Formula & Space group & Functional & Colour CIELAB (L*) & Colour CIELAB (a*) & Colour CIELAB (b*) & Colour CIELAB (C*) \\
\hline
Pd$_{8}$Cu$_{2}$Au$_{3}$ & P2/m & r2SCAN & 82 & 1 & 4 & 4 \\